| compound | space group | case | method | remark | equilibrium activation energy for diffusion by the interstitial mechanism, relative to its most stable site (Ti-rich limit) [eV] | equilibrium activation energy for diffusion by the interstitial mechanism, relative to its most stable site (Si-rich limit) [eV] |
|---|---|---|---|---|---|---|
| SiTi | Pnma | solute Sb atoms, rich limits set by the pure elements or spontaneous vacancies, ignoring other compounds | optB86b-vdW on r²SCAN geometries | not checked against measurements | 7.35 | 5.80 |